Calculated properties

| crystal | space group | system | functional | result |
|---|---|---|---|---|
| Hf3Zr3PdSb2 | P-62m | - | WC | calculated bandgap energy 0.00 eV |
| cubic CoHfMnRh | F4̄3m, #216 | - | r²SCAN | magnetization M 1.27 μB per atom |
| CoNi4Cu4In3 | P3m1 | at 3 GPa | HSE | magnetization M 0.25 μB per atom |
| monoclinic AlInS₂ | Cm, #8 | on the lattice of InAlSe2 | rMGGAC | calculated direct gap Eg,dir 1.657 eV |